splitting of adsorbed O2 into 2 adsorbed oxygen atoms on the ruthenium (0001) surface carrying 2.9 PF3 species per square nanometer, 1.02 nm² cell by optB88-vdW//rev-vdW-DF2 (remark: the same calculation in rev-vdW-DF2 missed its lab check on clean surfaces' barriers; the saddle is mainly another motion than the bond's breaking) → activation barrier for the back reaction starting from separately adsorbed products 3.96 eV
the reaction SiH3Cl* → SiH2Cl* + H* on Co/Si-terminated CoSi(100) precovered with 3.4 CO per nm², 1.17 nm² cell by rev-vdW-DF2 (remark: this method missed its lab check on clean surfaces' barriers) → activation barrier for the back reaction starting from separately adsorbed products 0.45 eV, E_TS − E(gas-phase reactant) -1.35 eV
splitting of Si3H8* into SiH3SiH2* and SiH3* on the silicon-terminated (111) face of CoSi2 already carrying 5.4 adsorbed cobalt atoms per square nanometer, 1.12 nm² cell by rev-vdW-DF2 (remark: this method missed its lab check on clean surfaces' barriers; the program warned about an electronic state; the path may rise further; only an estimate, as no saddle converged) → activation barrier for the back reaction starting from separately adsorbed products 2.86 eV, E_TS − E(gas-phase reactant) -2.71 eV
reaction Si3H8* → SiH3SiHSiH3* + H* on Si-terminated IrSi(011) (axes b < a < c) precovered with 4.4 PF3 per nm², 1.57 nm² cell by RPBE//rev-vdW-DF2 (remark: an adsorbate has partly split) → activation barrier for the back reaction starting from separately adsorbed products 1.66 eV